Calculated properties

Within vdW-DF, Ca4AsBiO (I4mm) is found to have an electron effective mass of 0.26 m_e.
monoclinic Pb$_3$ZnSTe$_2$Se (Pm, monoclinic) was studied in LDA, where its electron effective mass equals 0.18 m_e.
Within r2SCAN+rVV10, monoclinic Ge$_4$F$_4$IBr$_3$ (Cm, monoclinic) is found to have an electron effective mass of 0.57 m_e.
rhombohedral Rb$_2$AuI (R3m, rhombohedral) was studied in r2SCAN (remark: doubtful), where its electron effective mass equals 0.39 m_e.
cubic Sr$_2$YAuO$_6$ (Fm$\bar{3}$m, cubic) was studied in PBEsol (remark: doubtful), where its electron effective mass equals 0.47 m_e.
Within LDA, orthorhombic SrPb$_4$Se$_5$ (Immm, orthorhombic) (remark: doubtful) is found to have an electron effective mass of 0.19 m_e.
BaHfAs2O8 (C2/m) was studied in mBJ, where its electron effective mass equals 0.94 m_e.
Within PBEsol+D3(BJ), BaMgB2O5 (#5) is found to have an electron effective mass of 0.51 m_e.